Cs2Mg3S4 (Ibam), (001) surface by r2SCAN+rVV10 (remark: may be polar) => γ_surf 1.16 J/m2